Simulation summary

crystal & space group & system & method & surface energy [J/m²] \\
\hline
Ta6Zn7 & R-3m & (02-21) surface & DFT-r2SCAN & 2.43 \\